Simulation summary

compound	case	theory	remark	result
amorphous indium gallium oxide with an atomic In:Ga ratio of 1:2	O atom (of a hydroxyl; neighbours Ga at 1.92 Å (which has 5 O), Ga at 2.04 Å (5 O); H at 0.973 Å; 0.97 Å from the defect) at interstitial H (charge +1; as a hydroxyl; nearest metals Ga at 2.4 Å, Ga at 2.4 Å, Ga at 2.7 Å, Ga at 2.8 Å and Ga at 3.0 Å), smeared by 1 eV, energy axis anchored to the peak position measured for ZnO	r2SCAN with half a core hole	not checked against measurements; a learned potential made the glass; includes a lasting rearrangement of the glass	O K-edge XANES peak height (absolute cross section, peak 1 of 3) 1.25 Mb; O K-edge absorption cross section at the 2nd of 3 peaks 1.26 Mb; absolute height of the 3rd of 3 oxygen K-edge absorption peaks 0.46 Mb
amorphous indium zinc oxide with an atomic In:Zn ratio of 2:1	O atom (neighbours In at 2.14 Å (which has 5 O), In at 2.16 Å (5 O), In at 2.30 Å (6 O), In at 2.33 Å (6 O)), no defects, quench #7, broadening = 1 eV, energy calibrated to expt. ZnO peak	r2SCAN with a full core hole	not checked against measurements; a learned potential made the glass	O K-edge XANES peak height (absolute cross section, peak 1 of 3) 1.14 Mb; O K-edge absorption cross section at the 2nd of 3 peaks 0.72 Mb; absolute height of the 3rd of 3 oxygen K-edge absorption peaks 0.70 Mb
InGaZnO4 (amorphous, low density, 4.75 g/cm³)	O atom (neighbours In at 2.01 Å (which has 5 O), In at 2.09 Å (6 O), In at 2.11 Å (6 O)), no defects, quench #6, broadening = 1 eV, energy calibrated to expt. ZnO peak	LAK with a full core hole on r2SCAN geometries	not checked against measurements; a learned potential made the glass	O K-edge XANES peak height (absolute cross section, peak 1 of 2) 1.09 Mb; O K-edge absorption cross section at the 2nd of 2 peaks 0.60 Mb
amorphous mixed oxide of indium, gallium and zinc in the atomic proportions 2:1:2	O atom (neighbours Ga at 1.84 Å (which has 4 O), Zn at 1.87 Å (3 O), Zn at 1.91 Å (4 O); 3.33 Å from the defect) at an O vacancy (charge 0; the missing O was bonded to 2 In and 1 Zn; nearest metals In at 1.9 Å, Zn at 2.3 Å, Zn at 2.6 Å, In at 2.7 Å and Zn at 3.2 Å), smeared by 1 eV, energy axis anchored to the peak position measured for ZnO	LAK with a full core hole on r2SCAN geometries	not checked against measurements; a learned potential made the glass; it may ionize in a larger cell	O K-edge XANES peak height (absolute cross section, peak 1 of 3) 0.82 Mb; O K-edge absorption cross section at the 2nd of 3 peaks 0.85 Mb; absolute height of the 3rd of 3 oxygen K-edge absorption peaks 0.45 Mb
amorphous mixed oxide of indium, gallium and zinc in the atomic proportions 3:2:1	mean spectrum of 64 random O atoms, defects: none, broadening: 1 eV, energy calibration: ZnO peak (expt.)	r2SCAN with half a core hole	not checked against measurements; a learned potential made the glass	O K-edge XANES peak height (absolute cross section, peak 1 of 2) 0.88 Mb; O K-edge absorption cross section at the 2nd of 2 peaks 0.90 Mb
amorphous indium gallium oxide with an atomic In:Ga ratio of 1:5	O atom (neighbours Ga at 1.88 Å (which has 4 O), Ga at 1.98 Å (5 O), Ga at 2.18 Å (5 O)), no defects, quench #4, broadening = 1 eV, energy calibrated to expt. ZnO peak	LAK with a full core hole on r2SCAN geometries	not checked against measurements; a learned potential made the glass	O K-edge XANES peak height (absolute cross section, peak 1 of 3) 1.17 Mb; O K-edge absorption cross section at the 2nd of 3 peaks 1.15 Mb; absolute height of the 3rd of 3 oxygen K-edge absorption peaks 0.77 Mb
amorphous indium gallium oxide with an atomic In:Ga ratio of 1:1	O atom (of a hydroxyl; neighbours Ga at 1.87 Å (which has 4 O), In at 2.16 Å (5 O); H at 0.996 Å; 1.0 Å from the defect) at interstitial H (charge +1; as a hydroxyl; nearest metals Ga at 2.3 Å, Ga at 2.5 Å, In at 2.7 Å, In at 2.8 Å and Ga at 3.3 Å), smeared by 1 eV, energy axis anchored to the peak position measured for ZnO	r2SCAN with half a core hole	not checked against measurements; a learned potential made the glass; includes a lasting rearrangement of the glass	O K-edge peak absorption cross section (single peak) 1.47 Mb
amorphous indium zinc oxide with an atomic In:Zn ratio of 1:2	O atom (neighbours Zn at 1.93 Å (which has 4 O), Zn at 2.05 Å (4 O), Zn at 2.05 Å (4 O), Zn at 2.10 Å (5 O)), defect-free melt-quenched model 3, after rearrangement to a lower-energy configuration, 1 eV broadening, energies calibrated against the measured peak of ZnO	r2SCAN with half a core hole	not checked against measurements; a learned potential made the glass	O K-edge XANES peak height (absolute cross section, peak 1 of 2) 1.11 Mb; O K-edge absorption cross section at the 2nd of 2 peaks 0.65 Mb
amorphous indium gallium oxide with an atomic In:Ga ratio of 2:1	O atom (neighbours In at 2.11 Å (which has 6 O), In at 2.13 Å (5 O), In at 2.23 Å (5 O), In at 2.25 Å (6 O)), no defects, quench #5, broadening = 1 eV, energy calibrated to expt. ZnO peak	r2SCAN with half a core hole	not checked against measurements; a learned potential made the glass	O K-edge XANES peak height (absolute cross section, peak 1 of 2) 1.19 Mb; O K-edge absorption cross section at the 2nd of 2 peaks 0.92 Mb
amorphous indium zinc oxide with an atomic In:Zn ratio of 1:5	O atom (of a hydroxyl; neighbours Zn at 2.02 Å (which has 4 O), Zn at 2.04 Å (4 O), Zn at 2.20 Å (5 O); H at 0.972 Å; 0.97 Å from the defect) at interstitial H (charge +1; as a hydroxyl; nearest metals Zn at 2.4 Å, Zn at 2.4 Å, Zn at 2.6 Å, Zn at 2.7 Å and Zn at 2.7 Å), smeared by 1 eV, energy axis anchored to the peak position measured for ZnO	LAK with a full core hole on r2SCAN geometries	not checked against measurements; a learned potential made the glass	O K-edge peak absorption cross section (single peak) 1.50 Mb
amorphous mixed oxide of indium, gallium and zinc in the atomic proportions 2:3:1	O atom (neighbours Zn at 1.96 Å (which has 4 O), In at 2.02 Å (4 O), In at 2.08 Å (5 O)), no defects, quench #7, broadening = 1 eV, energy calibrated to expt. ZnO peak	r2SCAN with a full core hole	not checked against measurements; a learned potential made the glass	O K-edge XANES peak height (absolute cross section, peak 1 of 5) 0.94 Mb; O K-edge absorption cross section at the 2nd of 5 peaks 0.75 Mb; absolute height of the 3rd of 5 oxygen K-edge absorption peaks 0.79 Mb; photoabsorption cross-section σ at O K-edge peak 4 of 5 0.58 Mb; photoabsorption cross-section σ at O K-edge peak 5 of 5 0.39 Mb
amorphous mixed oxide of indium, gallium and zinc in the atomic proportions 3:1:1	O atom (neighbours Ga at 1.85 Å (which has 4 O), In at 2.08 Å (6 O), In at 2.14 Å (5 O), In at 2.59 Å (5 O)), no defects, quench #8, broadening = 1 eV, energy calibrated to expt. ZnO peak	r2SCAN with half a core hole	not checked against measurements; a learned potential made the glass	O K-edge XANES peak height (absolute cross section, peak 1 of 2) 1.06 Mb; O K-edge absorption cross section at the 2nd of 2 peaks 1.08 Mb
amorphous Ga-Zn oxide (Ga:Zn = 1:1)	mean spectrum of 8 random O atoms, defect-free, quenched sample 6, 1 eV broadening, energy scale calibrated to ZnO's measured peak	r2SCAN with half a core hole	not checked against measurements; a learned potential made the glass	O K-edge XANES peak height (absolute cross section, peak 1 of 2) 1.12 Mb; O K-edge absorption cross section at the 2nd of 2 peaks 1.16 Mb
In2O3 (amorphous)	O atom (neighbours In at 2.06 Å (which has 5 O), In at 2.08 Å (5 O), In at 2.08 Å (5 O); 2.52 Å from the defect) at an O vacancy (charge +2; the missing O was bonded to 4 In; nearest metals In at 2.4 Å, In at 2.4 Å, In at 2.4 Å, In at 2.5 Å and In at 3.1 Å), smeared by 1 eV, energy axis anchored to the peak position measured for ZnO	r2SCAN with a full core hole	not checked against measurements; a learned potential made the glass	O K-edge XANES peak height (absolute cross section, peak 1 of 5) 0.97 Mb; O K-edge absorption cross section at the 2nd of 5 peaks 0.53 Mb; absolute height of the 3rd of 5 oxygen K-edge absorption peaks 0.51 Mb; photoabsorption cross-section σ at O K-edge peak 4 of 5 0.57 Mb; photoabsorption cross-section σ at O K-edge peak 5 of 5 0.52 Mb
amorphous mixed oxide of indium, gallium and zinc in the atomic proportions 10:1:1	O atom (neighbours In at 2.01 Å (which has 5 O), In at 2.08 Å (6 O); 3.85 Å from the defect) at an O vacancy (charge +2; the missing O was bonded to 2 In and 1 Ga; nearest metals Ga at 1.3 Å, In at 2.4 Å, In at 2.5 Å, Zn at 2.9 Å and In at 3.3 Å), smeared by 1 eV, energy axis anchored to the peak position measured for ZnO	r2SCAN with a full core hole	not checked against measurements; a learned potential made the glass; includes a lasting rearrangement of the glass	O K-edge XANES peak height (absolute cross section, peak 1 of 4) 1.03 Mb; O K-edge absorption cross section at the 2nd of 4 peaks 0.69 Mb; absolute height of the 3rd of 4 oxygen K-edge absorption peaks 0.39 Mb; photoabsorption cross-section σ at O K-edge peak 4 of 4 0.57 Mb
amorphous gallium zinc oxide with an atomic Ga:Zn ratio of 2:1	O atom (of a hydroxyl; neighbours Ga at 1.87 Å (which has 5 O), Ga at 1.98 Å (5 O); H at 0.980 Å; 0.98 Å from the defect) at interstitial H (charge +1; as a hydroxyl; nearest metals Ga at 2.4 Å, Zn at 2.5 Å, Ga at 2.6 Å, Ga at 3.0 Å and Ga at 3.1 Å), smeared by 1 eV, energy axis anchored to the peak position measured for ZnO	LAK with a full core hole on r2SCAN geometries	not checked against measurements; a learned potential made the glass	O K-edge XANES peak height (absolute cross section, peak 1 of 3) 0.98 Mb; O K-edge absorption cross section at the 2nd of 3 peaks 1.52 Mb; absolute height of the 3rd of 3 oxygen K-edge absorption peaks 0.47 Mb
amorphous mixed oxide of indium, gallium and zinc in the atomic proportions 5:1:6	O atom (neighbours Zn at 1.95 Å (which has 4 O), Zn at 1.98 Å (4 O), In at 2.13 Å (5 O), Zn at 2.21 Å (4 O); 2.35 Å from the defect) at an O vacancy (charge +2; the missing O was bonded to 2 In and 2 Zn; nearest metals In at 2.2 Å, Zn at 2.5 Å, Zn at 2.5 Å, Zn at 2.9 Å and Zn at 3.2 Å), smeared by 1 eV, energy axis anchored to the peak position measured for ZnO	r2SCAN with half a core hole	not checked against measurements; a learned potential made the glass; includes a lasting rearrangement of the glass	O K-edge XANES peak height (absolute cross section, peak 1 of 3) 1.37 Mb; O K-edge absorption cross section at the 2nd of 3 peaks 1.18 Mb; absolute height of the 3rd of 3 oxygen K-edge absorption peaks 0.51 Mb
Ga2O3 (amorphous)	O atom (neighbours Ga at 1.83 Å (which has 4 O), Ga at 1.85 Å (5 O), Ga at 1.89 Å (5 O)), no defects, quench #7, broadening = 1 eV, energy calibrated to expt. ZnO peak	LAK with a full core hole on r2SCAN geometries	not checked against measurements; a learned potential made the glass	O K-edge XANES peak height (absolute cross section, peak 1 of 3) 0.96 Mb; O K-edge absorption cross section at the 2nd of 3 peaks 0.88 Mb; absolute height of the 3rd of 3 oxygen K-edge absorption peaks 0.52 Mb
amorphous In-Ga-Zn oxide (In:Ga:Zn = 4:2:3)	O atom (neighbours Zn at 1.95 Å (which has 4 O), Zn at 2.04 Å (4 O), In at 2.13 Å (6 O), In at 2.32 Å (6 O)), defect-free, quenched sample 5, 1 eV broadening, energy scale calibrated to ZnO's measured peak	r2SCAN with half a core hole	not checked against measurements; a learned potential made the glass	O K-edge XANES peak height (absolute cross section, peak 1 of 3) 1.09 Mb; O K-edge absorption cross section at the 2nd of 3 peaks 1.00 Mb; absolute height of the 3rd of 3 oxygen K-edge absorption peaks 0.73 Mb
amorphous In-Ga-Zn oxide (In:Ga:Zn = 3:1:2)	O atom (neighbours In at 2.13 Å (which has 5 O), In at 2.17 Å (5 O), Zn at 2.20 Å (5 O), In at 2.22 Å (5 O)), defect-free, quenched sample 7, 1 eV broadening, energy scale calibrated to ZnO's measured peak	r2SCAN with half a core hole	not checked against measurements; a learned potential made the glass	O K-edge XANES peak height (absolute cross section, peak 1 of 3) 0.92 Mb; O K-edge absorption cross section at the 2nd of 3 peaks 1.00 Mb; absolute height of the 3rd of 3 oxygen K-edge absorption peaks 0.76 Mb
amorphous gallium zinc oxide with an atomic Ga:Zn ratio of 1:5	O atom (neighbours Zn at 1.83 Å (which has 4 O), Zn at 1.90 Å (4 O), Zn at 1.90 Å (4 O); 3.15 Å from the defect) at an O vacancy (charge 0; the missing O was bonded to 4 Zn; nearest metals Zn at 1.4 Å, Zn at 1.9 Å, Zn at 1.9 Å, Ga at 3.3 Å and Zn at 3.5 Å), smeared by 1 eV, energy axis anchored to the peak position measured for ZnO	r2SCAN with half a core hole	not checked against measurements; a learned potential made the glass	O K-edge XANES peak height (absolute cross section, peak 1 of 2) 1.15 Mb; O K-edge absorption cross section at the 2nd of 2 peaks 0.49 Mb
amorphous indium zinc oxide with an atomic In:Zn ratio of 5:1	O atom (of a hydroxyl; neighbours In at 2.26 Å (which has 6 O), In at 2.32 Å (5 O), In at 2.41 Å (6 O); H at 0.990 Å; 0.99 Å from the defect) at interstitial H (charge +1; as a hydroxyl; nearest metals In at 2.6 Å, In at 2.7 Å, In at 2.9 Å, In at 3.0 Å and In at 3.2 Å), smeared by 1 eV, energy axis anchored to the peak position measured for ZnO	LAK with a full core hole on r2SCAN geometries	not checked against measurements; a learned potential made the glass	O K-edge XANES peak height (absolute cross section, peak 1 of 3) 0.93 Mb; O K-edge absorption cross section at the 2nd of 3 peaks 1.16 Mb; absolute height of the 3rd of 3 oxygen K-edge absorption peaks 1.00 Mb
amorphous gallium zinc oxide with an atomic Ga:Zn ratio of 5:1	O atom (neighbours Ga at 1.85 Å (which has 4 O), Ga at 1.88 Å (3 O), Zn at 2.18 Å (5 O); 2.71 Å from the defect) at an O vacancy (charge 0; the missing O was bonded to 3 Ga; nearest metals Ga at 1.5 Å, Ga at 1.9 Å, Ga at 2.5 Å, Ga at 3.1 Å and Ga at 3.5 Å), smeared by 1 eV, energy axis anchored to the peak position measured for ZnO	r2SCAN with a full core hole	not checked against measurements; a learned potential made the glass	O K-edge XANES peak height (absolute cross section, peak 1 of 2) 0.93 Mb; O K-edge absorption cross section at the 2nd of 2 peaks 1.06 Mb
amorphous In-Zn oxide (In:Zn = 1:1)	O atom (neighbours Zn at 1.95 Å (which has 4 O), Zn at 2.00 Å (4 O), Zn at 2.02 Å (4 O), In at 2.13 Å (5 O)), defect-free, quenched sample 7, 1 eV broadening, energy scale calibrated to ZnO's measured peak	LAK with a full core hole on r2SCAN geometries	not checked against measurements; a learned potential made the glass	O K-edge XANES peak height (absolute cross section, peak 1 of 3) 0.99 Mb; O K-edge absorption cross section at the 2nd of 3 peaks 0.77 Mb; absolute height of the 3rd of 3 oxygen K-edge absorption peaks 0.44 Mb
amorphous In-Ga-Zn oxide (In:Ga:Zn = 2:2:1)	O atom (neighbours Ga at 1.85 Å (which has 4 O), Ga at 1.99 Å (6 O), In at 2.07 Å (6 O)), defect-free, quenched sample 7, rearranged to a lower form, 1 eV broadening, energy scale calibrated to ZnO's measured peak	r2SCAN with half a core hole	not checked against measurements; a learned potential made the glass	O K-edge XANES peak height (absolute cross section, peak 1 of 4) 0.97 Mb; O K-edge absorption cross section at the 2nd of 4 peaks 0.91 Mb; absolute height of the 3rd of 4 oxygen K-edge absorption peaks 0.86 Mb; photoabsorption cross-section σ at O K-edge peak 4 of 4 0.47 Mb
amorphous In-Ga-Zn oxide (In:Ga:Zn = 1:4:1)	O atom (neighbours Ga at 1.91 Å (which has 5 O), Ga at 1.97 Å (5 O), In at 2.12 Å (6 O)), defect-free, quenched sample 8, 1 eV broadening, energy scale calibrated to ZnO's measured peak	LAK with a full core hole on r2SCAN geometries	not checked against measurements; a learned potential made the glass	O K-edge XANES peak height (absolute cross section, peak 1 of 2) 1.26 Mb; O K-edge absorption cross section at the 2nd of 2 peaks 0.59 Mb
amorphous mixed oxide of indium, gallium and zinc in the atomic proportions 1:1:2	O atom (neighbours Zn at 1.88 Å (which has 3 O), In at 2.12 Å (5 O), In at 2.19 Å (5 O); 2.44 Å from the defect) at an O vacancy (charge +2; the missing O was bonded to 1 In and 3 Zn; nearest metals In at 2.1 Å, Zn at 2.3 Å, Zn at 2.5 Å, Zn at 2.8 Å and Ga at 3.4 Å), smeared by 1 eV, energy axis anchored to the peak position measured for ZnO	r2SCAN with half a core hole	not checked against measurements; a learned potential made the glass	O K-edge XANES peak height (absolute cross section, peak 1 of 3) 1.08 Mb; O K-edge absorption cross section at the 2nd of 3 peaks 0.81 Mb; absolute height of the 3rd of 3 oxygen K-edge absorption peaks 0.82 Mb